DFT results

Crystal	Space group	Functional	Result
Ba3MgSi2O8	P-3	DFT-r2SCAN	nearest neighbours (Si–O) 1.61 Å; nearest neighbours (Mg–O) 2.11 Å; nearest neighbours (Ba–O) 2.56 Å
strontium hydroxide chloride	P6₃mc	DFT-r2SCAN	nearest neighbours (O–H) 0.97 Å; nearest neighbours (Sr–O) 2.49 Å; nearest neighbours (H–Cl) 2.82 Å
strontium zinc niobate	P-3m1	DFT-r2SCAN	nearest neighbours (Nb–O) 1.91 Å; nearest neighbours (Zn–O) 2.06 Å; nearest neighbours (Sr–O) 2.82 Å
V₂MoO₆	P4₂/mnm	r²SCAN+U	nearest neighbours (V–O) 1.91 Å; nearest neighbours (Mo–O) 1.95 Å
TlV5S8	Cm	DFT-r2SCAN	nearest neighbours (V–S) 2.29 Å; nearest neighbours (Tl–S) 3.23 Å
MgIn₂N₂	R-3m	DFT-r2SCAN	nearest neighbours (In–N) 2.22 Å; nearest neighbours (Mg–N) 2.31 Å
Sc₃P	Pnma	DFT-r2SCAN	nearest neighbours (Sc–P) 2.66 Å
TiV2O6	Cm	r²SCAN+U	nearest neighbours (V–O) 1.68 Å; nearest neighbours (Ti–O) 1.81 Å